Computed values

## amorphous TiO2 surface bearing 4.1 OH groups per nm², reaction C4H12NSi* + H2 → C4H13NSi + H* at a full inhibitor layer of bis(dimethylamino)dimethylsilane (bound by SiMe2(NMe2)2 + H* → SiC4H12N* + C2H7N; 2.0 per nm²), 1.46 nm² surface unit cell
r²SCAN+rVV10 results
remark: one patch of a glass that a learned potential made; the saddle covers only part of the step
Si–H separation at the saddle point for the bond that forms: 1.77 Å
H–O separation at the saddle point for the bond that forms: 1.08 Å
H-H distance at the transition state, for a bond that the reaction breaks: 1.23 Å
Si–O separation at the saddle point for the bond that breaks: 1.75 Å
lower limit on the imaginary-mode wavenumber at the TS: 986 cm-1

## β-Si3N4(0001) passivated by 6.0 NH2 and 6.0 NH per nm², etch step (*N)2SiF2 + H2(g) → (*N)SiHF2 + *NH (H2 breaking the Si-N back bond; once the site has reacted with 1 HF; the site also has a dative bond to *NH2), surface unit cell of 1.50 nm²
r²SCAN+rVV10 results
silicon-hydrogen distance in the transition-state geometry, for the bond that forms: 1.71 Å
nitrogen-hydrogen distance in the transition-state geometry, for the bond that forms: 1.33 Å
H-H distance at the transition state, a bond that the reaction breaks: 1.01 Å
interatomic Si-N distance in the activated complex (bond cleaved by the reaction): 2.14 Å
lower bound on the imaginary-mode wavenumber of the transition state: 1153 cm-1

## Si(111) covered by 1 ML Cl (one per top Si atom), etch step H(g) → H (on its neighbour Si), with none of the surface's bonds parted (the first reaction of H• near the Si-Si back bond of (*Si)3SiCl), surface unit cell of 1.15 nm²
r²SCAN+rVV10 results
remark: the saddle may be that of another motion
silicon-hydrogen distance in the transition-state geometry, for the bond that forms: 3.09 Å
lower bound on the imaginary-mode wavenumber of the transition state: 308 cm-1

## α-cristobalite SiO2(101) at a surface fluorine density of 4.9 nm⁻², etch step (*O)SiF3 + H(g) → *O• + SiHF3(g) (H• breaking the last Si-O back bond, from the Si side; once the site has reacted with 2 HF), surface unit cell of 1.63 nm²
r²SCAN+rVV10 results
silicon-hydrogen distance in the transition-state geometry, for the bond that forms: 1.50 Å
interatomic Si-O distance in the activated complex (bond cleaved by the reaction): 1.93 Å
lower bound on the imaginary-mode wavenumber of the transition state: 415 cm-1

## hydroxylated m-ZrO2(-111) surface (4.5 bridging OH/nm²), reaction C3H9Si* + H2 → C3H10Si + H* at a full inhibitor layer of (dimethylamino)trimethylsilane (bound by SiMe3(NMe2) + H* → SiC3H9* + C2H7N; 3.0 per nm²), 1.33 nm² surface unit cell
r²SCAN+rVV10 results
Si–H separation at the saddle point for the bond that forms: 1.84 Å
H–O separation at the saddle point for the bond that forms: 1.09 Å
H-H distance at the transition state, for a bond that the reaction breaks: 1.20 Å
Si–O separation at the saddle point for the bond that breaks: 1.77 Å
lower limit on the imaginary-mode wavenumber at the TS: 847 cm-1